First-principles data

optB88-vdW predicts that CsBr (Pm-3m) (on the lattice of CsI) has a hole mass (harmonic mean over directions) of 1.645 m_e.